Computed values

According to DD-r2SCAN, P(N) in aluminum nitride (net spin 1 μB at charge +3 and 0 μB at charge +2) (remark: the same atoms are lower as another defect; such values missed their lab check) has a Franck–Condon shift d_FC in charge state +3, from the geometry of charge state +2 of 0.84 eV, an electron–phonon coupling strength (Huang–Rhys factor) in charge state +3, from the geometry of charge state +2 of 14, an effective vibrational quantum ħΩ at charge +3 along the generalized coordinate Q between charge states +3 and +2 of 53 meV, a Franck–Condon shift d_FC in charge state +2, from the geometry of charge state +3 of 0.93 eV, an electron–phonon coupling strength (Huang–Rhys factor) in charge state +2, from the geometry of charge state +3 of 15 and an effective vibrational quantum ħΩ at charge +2 along the generalized coordinate Q between charge states +3 and +2 of 57 meV.
According to HSE06 hybrid DFT, Na(Ca) in fluorite calcium fluoride (net spin 1 μB at charge 0 and 0 μB at charge -1) (remark: from an extrapolated curve; such values missed their lab check) has a Franck–Condon shift d_FC in charge state 0, from the geometry of charge state -1 of 2.42 eV and an electron–phonon coupling strength (Huang–Rhys factor) in charge state 0, from the geometry of charge state -1 of 54.
At the DD-r2SCAN level, the V(Hf)–V(O) pair in m-hafnium oxide (on the O site with 3 Hf neighbours at a mean 2.08 Å, net spin 1 μB at charge -1 and 0 μB at charge -2) (remark: one charge is never the lowest (negative U); such values missed their lab check) shows a Franck–Condon shift d_FC in charge state -1, from the geometry of charge state -2 of 1.47 eV, an electron–phonon coupling strength (Huang–Rhys factor) in charge state -1, from the geometry of charge state -2 of 43, an effective vibrational quantum ħΩ at charge -1 along the generalized coordinate Q between charge states -1 and -2 of 30 meV, a Franck–Condon shift d_FC in charge state -2, from the geometry of charge state -1 of 1.72 eV, an electron–phonon coupling strength (Huang–Rhys factor) in charge state -2, from the geometry of charge state -1 of 47 and an effective vibrational quantum ħΩ at charge -2 along the generalized coordinate Q between charge states -1 and -2 of 33 meV.
According to HSE06 hybrid DFT, Cr(Al) in rhombohedral lanthanum aluminate in R-3c, #167 (net spin 2 μB at charge +1 and 3 μB at charge 0) (remark: such values missed their lab check) has a Franck–Condon shift d_FC in charge state +1, from the geometry of charge state 0 of 0.94 eV, an electron–phonon coupling strength (Huang–Rhys factor) in charge state +1, from the geometry of charge state 0 of 18, an effective vibrational quantum ħΩ at charge +1 along the generalized coordinate Q between charge states +1 and 0 of 44 meV, a Franck–Condon shift d_FC in charge state 0, from the geometry of charge state +1 of 1.01 eV, an electron–phonon coupling strength (Huang–Rhys factor) in charge state 0, from the geometry of charge state +1 of 20 and an effective vibrational quantum ħΩ at charge 0 along the generalized coordinate Q between charge states +1 and 0 of 44 meV.
According to HSE06 hybrid DFT, Fe(Ti) in anatase (titanium dioxide) (net spin 5 μB at charge -1 and 4 μB at charge -2) (remark: such values missed their lab check) has a Franck–Condon shift d_FC in charge state -1, from the geometry of charge state -2 of 0.73 eV, an electron–phonon coupling strength (Huang–Rhys factor) in charge state -1, from the geometry of charge state -2 of 9.7, an effective vibrational quantum ħΩ at charge -1 along the generalized coordinate Q between charge states -1 and -2 of 67 meV and an effective vibrational quantum ħΩ at charge -2 along the generalized coordinate Q between charge states -1 and -2 of 61 meV.
According to HISS, the Sc(Hf)–V(O) pair in HZO in Pc, #7 (on the O site with 2 Hf + 2 Zr neighbours at a mean 2.19 Å, net spin 1 μB at charge 0 and 0 μB at charge -1, in a metastable form at charge 0) (remark: such values missed their lab check) has a Franck–Condon shift d_FC in charge state 0, from the geometry of charge state -1 of 1.01 eV, an electron–phonon coupling strength (Huang–Rhys factor) in charge state 0, from the geometry of charge state -1 of 26, an effective vibrational quantum ħΩ at charge 0 along the generalized coordinate Q between charge states 0 and -1 of 32 meV, a Franck–Condon shift d_FC in charge state -1, from the geometry of charge state 0 of 0.97 eV, an electron–phonon coupling strength (Huang–Rhys factor) in charge state -1, from the geometry of charge state 0 of 25 and an effective vibrational quantum ħΩ at charge -1 along the generalized coordinate Q between charge states 0 and -1 of 32 meV.
According to HISS, B on Si's site next to C on N's site in β-Si3N4 in P63/m (on the N site with 3 Si neighbours at a mean 1.73 Å, net spin 0 μB at charge 0 and 1 μB at charge -1) (remark: such values missed their lab check) has a Franck–Condon shift d_FC in charge state 0, from the geometry of charge state -1 of 0.91 eV, an electron–phonon coupling strength (Huang–Rhys factor) in charge state 0, from the geometry of charge state -1 of 14, an effective vibrational quantum ħΩ at charge 0 along the generalized coordinate Q between charge states 0 and -1 of 55 meV, a Franck–Condon shift d_FC in charge state -1, from the geometry of charge state 0 of 3.87 eV, an electron–phonon coupling strength (Huang–Rhys factor) in charge state -1, from the geometry of charge state 0 of 76 and an effective vibrational quantum ħΩ at charge -1 along the generalized coordinate Q between charge states 0 and -1 of 49 meV.
At the DD-r2SCAN level, Au(C) in cubic diamond (carbon) (net spin 2 μB at charge +1 and 3 μB at charge 0) (remark: the spin is unsure; such values missed their lab check) shows a Franck–Condon shift d_FC in charge state +1, from the geometry of charge state 0 of 0.18 eV, an electron–phonon coupling strength (Huang–Rhys factor) in charge state +1, from the geometry of charge state 0 of 5.0, an effective vibrational quantum ħΩ at charge +1 along the generalized coordinate Q between charge states +1 and 0 of 35 meV, a Franck–Condon shift d_FC in charge state 0, from the geometry of charge state +1 of 0.17 eV, an electron–phonon coupling strength (Huang–Rhys factor) in charge state 0, from the geometry of charge state +1 of 4.9 and an effective vibrational quantum ħΩ at charge 0 along the generalized coordinate Q between charge states +1 and 0 of 34 meV.
According to HISS, Ag on Mg's site in MgO in Fm-3m (net spin 1 μB at charge 0 and 0 μB at charge -1) (remark: such values missed their lab check) has a Franck–Condon shift d_FC in charge state 0, from the geometry of charge state -1 of 1.36 eV, an electron–phonon coupling strength (Huang–Rhys factor) in charge state 0, from the geometry of charge state -1 of 20, an effective vibrational quantum ħΩ at charge 0 along the generalized coordinate Q between charge states 0 and -1 of 61 meV, a Franck–Condon shift d_FC in charge state -1, from the geometry of charge state 0 of 1.47 eV, an electron–phonon coupling strength (Huang–Rhys factor) in charge state -1, from the geometry of charge state 0 of 22 and an effective vibrational quantum ħΩ at charge -1 along the generalized coordinate Q between charge states 0 and -1 of 62 meV.
According to r2SCAN meta-GGA, Cu(Si) in zinc-blende SiGe (an ordered alloy, net spin 1 μB at charge -2 and 0 μB at charge -3) (remark: one charge would lose its carrier to a band; such values missed their lab check) has a Franck–Condon shift d_FC in charge state -2, from the geometry of charge state -3 of 0.07 eV, an electron–phonon coupling strength (Huang–Rhys factor) in charge state -2, from the geometry of charge state -3 of 4.9, an effective vibrational quantum ħΩ at charge -2 along the generalized coordinate Q between charge states -2 and -3 of 15 meV, a Franck–Condon shift d_FC in charge state -3, from the geometry of charge state -2 of 0.08 eV, an electron–phonon coupling strength (Huang–Rhys factor) in charge state -3, from the geometry of charge state -2 of 5.5 and an effective vibrational quantum ħΩ at charge -3 along the generalized coordinate Q between charge states -2 and -3 of 15 meV.
At the HSE06 hybrid DFT level, Sc(Sn) in cassiterite (tin dioxide) (net spin 1 μB at charge 0 and 0 μB at charge -1) (remark: from an extrapolated curve; such values missed their lab check) shows a Franck–Condon shift d_FC in charge state 0, from the geometry of charge state -1 of 1.04 eV and an electron–phonon coupling strength (Huang–Rhys factor) in charge state 0, from the geometry of charge state -1 of 32.
At the HISS level, the Hf(Ga)–V(O) pair in β-gallium oxide (on the Ga site with 6 O neighbours at a mean 2.00 Å and the O site with 4 Ga neighbours at a mean 2.01 Å, net spin 1 μB at charge +2 and 0 μB at charge +1, in a metastable form at charge +2 and +1) (remark: one charge is never the lowest (negative U); the pair isn't bound at some charges; such values missed their lab check) shows a Franck–Condon shift d_FC in charge state +2, from the geometry of charge state +1 of 1.35 eV, an electron–phonon coupling strength (Huang–Rhys factor) in charge state +2, from the geometry of charge state +1 of 49, an effective vibrational quantum ħΩ at charge +2 along the generalized coordinate Q between charge states +2 and +1 of 23 meV, a Franck–Condon shift d_FC in charge state +1, from the geometry of charge state +2 of 1.37 eV, an electron–phonon coupling strength (Huang–Rhys factor) in charge state +1, from the geometry of charge state +2 of 43 and an effective vibrational quantum ħΩ at charge +1 along the generalized coordinate Q between charge states +2 and +1 of 27 meV.
At the HSE06 hybrid DFT level, Os(Zn) in zinc oxide (net spin 2 μB at charge +2 and 3 μB at charge +1, in a metastable form at charge +2) (remark: a lower electronic state was found; the spin is unsure; from an extrapolated curve; such values missed their lab check) shows a Franck–Condon shift d_FC in charge state +1, from the geometry of charge state +2 of 1.32 eV and an electron–phonon coupling strength (Huang–Rhys factor) in charge state +1, from the geometry of charge state +2 of 54.
At the DD-r2SCAN level, Pd(Zr) in monoclinic zirconia in P21/c, #14 (net spin 1 μB at charge -3 and 0 μB at charge -4) (remark: it has rearranged away from the named sites; a lower electronic state was found; such values missed their lab check) shows a Franck–Condon shift d_FC in charge state -3, from the geometry of charge state -4 of 1.95 eV and a Franck–Condon shift d_FC in charge state -4, from the geometry of charge state -3 of 1.76 eV.
According to HSE06 hybrid DFT, Nb(Al) in alpha-alumina (net spin 0 μB at charge +2 and 1 μB at charge +1) (remark: such values missed their lab check) has a Franck–Condon shift d_FC in charge state +2, from the geometry of charge state +1 of 1.21 eV, an electron–phonon coupling strength (Huang–Rhys factor) in charge state +2, from the geometry of charge state +1 of 15, an effective vibrational quantum ħΩ at charge +2 along the generalized coordinate Q between charge states +2 and +1 of 74 meV, a Franck–Condon shift d_FC in charge state +1, from the geometry of charge state +2 of 1.24 eV, an electron–phonon coupling strength (Huang–Rhys factor) in charge state +1, from the geometry of charge state +2 of 15 and an effective vibrational quantum ħΩ at charge +1 along the generalized coordinate Q between charge states +2 and +1 of 73 meV.
At the HSE06 hybrid DFT level, Ge(Si) in sinoite (disilicon dinitride oxide) (net spin 1 μB at charge -1 and 0 μB at charge -2) (remark: one charge is never the lowest (negative U); it has rearranged away from the named sites; the same atoms are lower as another defect; such values missed their lab check) shows a Franck–Condon shift d_FC in charge state -1, from the geometry of charge state -2 of 2.29 eV and a Franck–Condon shift d_FC in charge state -2, from the geometry of charge state -1 of 1.99 eV.